DFT results

r2SCAN on HSE06 geometries run on wurtzite ZnO (P63mc), F on O's site next to a vacancy of Zn, charge 0, spin 1/2, about C1 symmetry, nucleus: Zn with 4 O at 1.94 to 2.00 Å, 2.0 Å from the atom with the most spin, the lower in isotropic coupling's size of 2 such (remark: the isotropic part lacks core polarization) finished: isotropic ⁶⁷Zn hyperfine coupling a = -17.7 MHz, axial ⁶⁷Zn hyperfine coupling b (A∥ = a + 2b) = -1.82 MHz